crystal  symmetry  system  theory  result
lead monotelluride  P63/mmc  -0.8% uniaxial strain parallel to [11-20]  GFN1-xTB (tight binding)  elastic strain energy 0.234 meV atom⁻¹; applied uniaxial stress (σ > 0 for tension) -0.377 GPa
rock-salt burnt lime  -  +1.5% uniaxial strain parallel to [110]  r²SCAN  elastic strain energy 1.755 meV atom⁻¹; applied uniaxial stress (σ > 0 for tension) 2.861 GPa
wolframite-type scandium orthoniobate  -  under biaxial strain of +1% in the (001) plane  r²SCAN-L  elastic strain energy 1.780 meV atom⁻¹; avg. in-plane stress (+ = tension) 2.877 GPa
beta-HgS  F-43m  +1% uniaxial strain along [001]  Stillinger-Weber (force field)  elastic strain energy 0.392 meV atom⁻¹; applied uniaxial stress (σ > 0 for tension) 0.504 GPa
LiNbO3-type zinc metatitanate  -  under biaxial strain of -3% in the (0001) plane  rigid-ion Morse (force field)  elastic strain energy 24.56 meV atom⁻¹; avg. in-plane stress (+ = tension) -13.48 GPa
lead cadmium tin selenide PbCdSn2Se4  Pmmm  shear strain of +1.12% between the [100] and [010] directions  SevenNet-0 (machine-learned potential)  elastic strain energy 0.141 meV atom⁻¹; shear stress 0.149 GPa
B3As2Sb  I-4m2  +6.75% shear strain between [001] and [110]  PBEsol  elastic strain energy 27.16 meV atom⁻¹; shear stress 8.597 GPa
Rb2HOBr  P21/m  [001] axis strained by +1%, remaining dimensions unchanged  PBEsol  elastic strain energy 0.246 meV atom⁻¹; applied uniaxial stress (σ > 0 for tension) 0.305 GPa
γ-gallium monoselenide  -  +1.6% uniaxial strain parallel to [11-20]  LDA  elastic strain energy 1.638 meV atom⁻¹; applied uniaxial stress (σ > 0 for tension) 1.394 GPa
MgCaSeS  Amm2  -2.4% uniaxial strain parallel to [010]  PBEsol  elastic strain energy 2.715 meV atom⁻¹; applied uniaxial stress (σ > 0 for tension) -1.570 GPa
Au3Cu  Pm-3m  -2% biaxial strain in the (110) plane  EAM (force field)  elastic strain energy 6.861 meV atom⁻¹; avg. in-plane stress (+ = tension) -3.280 GPa
Mg-Pt-In compound MgPt2In  I4/mmm  under biaxial strain of +1.5% in the (001) plane  SevenNet-l3i5 (machine-learned potential)  elastic strain energy 3.032 meV atom⁻¹; avg. in-plane stress (+ = tension) 1.808 GPa